DFT results

formula & system & method & remark & harmonic normal-mode frequency [1/cm] \\
\hline
α-cristobalite SiO2(101) with 4.9 single silanols per nm² & band of the O-H stretch of OH bonded to Ga and Hf (one mode per cell) at the reacting site after the step Hf-O-H* + GaMe3 → Hf-O-GaMe2* + CH4 (earlier: HfCl4 binds at O-H and loses Cl as HCl, then H2O replaces the grafted group's Cl with OH, releasing HCl (three times)), 1.6 nm² cell & rev-vdW-DF2 & such values missed their lab check in r2SCAN+rVV10; the product may have lower forms & 3738 \\